Calculated properties

non-crystalline Ga₂₇Ge₁₈Se₅₅ (at.%) by r²SCAN with HSE06's shift (remark: a learned potential made the glass) -> refractive index at 1550 nm 2.880
amorphous Al48Ca30Si22 oxide by r²SCAN+rVV10 (remark: a learned potential made the glass) -> density 2.873 g/cm³, Young's modulus 89.8 GPa, mean coordination of the cations 4.78, mean bond length 1.991 Å, formation energy -3.23 eV/atom
non-crystalline Y₂O₃–Al₂O₃–ZrO₂ (85.7 mol% Y₂O₃, 4.8 mol% Al₂O₃, 9.5 mol% ZrO₂) by r²SCAN (remark: a learned potential made the glass) -> static dielectric constant 18.1
non-crystalline Ta₂O₅–HfO₂–GeO₂ (25.8 mol% Ta₂O₅, 41.5 mol% HfO₂, 32.7 mol% GeO₂) by r²SCAN with HSE06's shift (remark: a learned potential made the glass) -> theoretical Tauc gap 5.09 eV, refractive index at 633 nm 1.965
amorphous Si52C26N22 at 2.328 g/cm³ by r²SCAN (remark: a learned potential made the glass) -> static dielectric constant 11.4
non-crystalline SiO₂–Al₂O₃–Li₂O (85.7 mol% SiO₂, 11.4 mol% Al₂O₃, 2.9 mol% Li₂O) by r²SCAN with HSE06's shift (remark: a learned potential made the glass) -> theoretical Tauc gap 6.85 eV, refractive index at 633 nm 1.519
non-crystalline Ta₂O₅–ZrO₂–HfO₂–TiO₂ (25 mol% Ta₂O₅, 37.5 mol% ZrO₂, 22.5 mol% HfO₂, 15 mol% TiO₂) by r²SCAN with HSE06's shift (remark: a learned potential made the glass) -> theoretical Tauc gap 4.58 eV, refractive index at 633 nm 2.160
non-crystalline ZnO–SnO₂–HfO₂ (80 mol% ZnO, 12 mol% SnO₂, 8 mol% HfO₂) by r²SCAN (remark: a learned potential made the glass) -> static dielectric constant 14.6
non-crystalline SiO₂–MgO–Al₂O₃ (66.3 mol% SiO₂, 30.1 mol% MgO, 3.6 mol% Al₂O₃) by r²SCAN (remark: a learned potential made the glass) -> static dielectric constant 5.86
non-crystalline HfO₂–Ta₂O₅ (72.6 mol% HfO₂, 27.4 mol% Ta₂O₅) by r²SCAN+rVV10 (remark: a learned potential made the glass) -> density 8.440 g/cm³, Young's modulus 118 GPa, mean coordination of the cations 6.03, mean bond length 2.049 Å, formation energy -3.39 eV/atom
amorphous Al53La19Y18Hf10 oxide by r²SCAN (remark: a learned potential made the glass) -> static dielectric constant 14.9
amorphous Ti58Hf31Nb11 oxide by r²SCAN with HSE06's shift (remark: a learned potential made the glass) -> theoretical Tauc gap 4.05 eV, refractive index at 633 nm 2.295
amorphous As15Se51Te34 by r²SCAN+rVV10 (remark: a learned potential made the glass) -> density 4.890 g/cm³, Young's modulus 15.8 GPa, mean coordination 2.24, mean bond length 2.547 Å, formation energy 0.0563 eV/atom
non-crystalline Al₀.₆₇La₀.₃₃O₀.₇N₀.₅₃ by r²SCAN+rVV10 (remark: a learned potential made the glass) -> density 4.474 g/cm³, Young's modulus 119 GPa, mean coordination of the cations 4.80, mean bond length 2.139 Å, formation energy -2.49 eV/atom
amorphous Al$_{33.4}$Hf$_{10}$O$_{29.4}$N$_{27.2}$ by r²SCAN with HSE06's shift (remark: a learned potential made the glass) -> theoretical Tauc gap 3.93 eV, refractive index at 633 nm 2.055
non-crystalline Ga₂₄Sb₁₈Te₂₅Se₃₃ (at.%) by r²SCAN (remark: a learned potential made the glass) -> static dielectric constant 18.4
non-crystalline SiO₁.₅₃N₀.₃₁ by a learned potential -> density 2.400 g/cm³, number density 72.16 atoms/nm³, mean coordination of the cations 3.996
non-crystalline SiO₂–P₂O₅–B₂O₃ (91.3 mol% SiO₂, 4.9 mol% P₂O₅, 3.8 mol% B₂O₃) by r²SCAN+rVV10 (remark: a learned potential made the glass) -> density 2.232 g/cm³, Young's modulus 61.2 GPa, mean coordination of the cations 3.93, mean bond length 1.601 Å, formation energy -2.87 eV/atom
non-crystalline Si₆₃N₃₇ (2.482 g/cm3) by r²SCAN with HSE06's shift (remark: a learned potential made the glass; this method failed a lab check: refractive index) -> refractive index at 633 nm 2.978
non-crystalline Zr₀.₆₄Y₀.₂Hf₀.₁₆O₁.₂N₀.₄₇ by r²SCAN (remark: a learned potential made the glass) -> static dielectric constant 24.7
non-crystalline Al₂O₃–ZrO₂–Ga₂O₃–TiO₂ (27.1 mol% Al₂O₃, 54.2 mol% ZrO₂, 11.8 mol% Ga₂O₃, 6.9 mol% TiO₂) by r²SCAN with HSE06's shift (remark: a learned potential made the glass) -> theoretical Tauc gap 4.83 eV, refractive index at 633 nm 1.968
amorphous Ta82Ti18 oxide by r²SCAN with HSE06's shift (remark: a learned potential made the glass) -> theoretical Tauc gap 4.41 eV, refractive index at 633 nm 2.144
non-crystalline SiO₂–ZnO–GeO₂–Al₂O₃ (44.7 mol% SiO₂, 30.9 mol% ZnO, 18.1 mol% GeO₂, 6.4 mol% Al₂O₃) by r²SCAN with HSE06's shift (remark: a learned potential made the glass) -> theoretical Tauc gap 4.39 eV, refractive index at 633 nm 1.631
non-crystalline MgO–Al₂O₃–HfO₂ (56.6 mol% MgO, 20.5 mol% Al₂O₃, 22.9 mol% HfO₂) by r²SCAN (remark: a learned potential made the glass) -> static dielectric constant 11.4
non-crystalline HfO₂–Y₂O₃–ZrO₂–SiO₂ (58.1 mol% HfO₂, 11.7 mol% Y₂O₃, 17.9 mol% ZrO₂, 12.3 mol% SiO₂) by r²SCAN+rVV10 (remark: a learned potential made the glass) -> density 7.198 g/cm³, Young's modulus 124 GPa, mean coordination of the cations 6.06, mean bond length 2.115 Å, formation energy -3.66 eV/atom
non-crystalline Ge₂₁As₅Se₇₄ (at.%) by r²SCAN with HSE06's shift (remark: a learned potential made the glass) -> refractive index at 1550 nm 2.494
non-crystalline Si₀.₆₆Ba₀.₁₈Al₀.₁₆O₀.₅₅N₀.₇₉ by r²SCAN with HSE06's shift (remark: a learned potential made the glass) -> theoretical Tauc gap 4.39 eV, refractive index at 633 nm 1.876
amorphous Sc37Hf35Zr28 oxynitride with 12% N by r²SCAN with HSE06's shift (remark: a learned potential made the glass) -> theoretical Tauc gap 4.16 eV, refractive index at 633 nm 2.227
non-crystalline Al₀.₆₃Si₀.₃₇O₀.₉₉N₀.₄₆ by r²SCAN (remark: a learned potential made the glass) -> static dielectric constant 8.10
non-crystalline Al₂O₃–SiO₂–Y₂O₃ (41.9 mol% Al₂O₃, 52.9 mol% SiO₂, 5.1 mol% Y₂O₃) by r²SCAN (remark: a learned potential made the glass) -> static dielectric constant 7.23
non-crystalline HfO₂–Al₂O₃ (79.5 mol% HfO₂, 20.5 mol% Al₂O₃) by r²SCAN+rVV10 (remark: a learned potential made the glass) -> density 7.755 g/cm³, Young's modulus 155 GPa, mean coordination of the cations 5.84, mean bond length 2.026 Å, formation energy -3.56 eV/atom
non-crystalline TiO₂–La₂O₃–WO₃ (52.2 mol% TiO₂, 24.2 mol% La₂O₃, 23.6 mol% WO₃) by r²SCAN+rVV10 (remark: a learned potential made the glass) -> density 5.720 g/cm³, Young's modulus 86.0 GPa, mean coordination of the cations 6.41, mean bond length 2.218 Å, formation energy -3.30 eV/atom